{"formula": "Sn3Ge2Se10", "sg": "No. 2", "case": "neutral Ge_Sn center (site 2 of 2), 30 atoms per supercell", "xc": "rVV10", "average DOS within approximately ±0.4 eV of the Fermi level [states/eV per atom]": 0.408}